Calculations on an O atom (bonded to 2 In and 2 Zn at 2.02 to 2.29 Å) in amorphous oxide with a metal composition of In:Ga:Zn = 1:1:2 (defect-free, quenched sample 3) with r2SCAN meta-GGA (remark: such values missed their lab check; a learned potential made the glass) yield a quadrupole coupling C_Q of ¹⁷O of 2.86 MHz and a field-gradient asymmetry η of 0.27.